CoCu<sub>5</sub>Pt (R3m) | DFT-PBEsol | volume per atom 11.9 Å^3/atom
Ta (Pm-3n) | AM05 | mean density of states in a window of roughly ±0.2 eV centred on E<sub>F</sub> 0.970 states/eV per atom
MgCd3Se4 (P21/m) | DFT (LDA) | mean density of states in a window of roughly ±0.4 eV centred on E<sub>F</sub> 0.276 states/eV per atom
Al<sub>4</sub>Co<sub>2</sub>Mn (R-3m) | DFT (r2SCAN) | volume per atom 13.2 Å^3/atom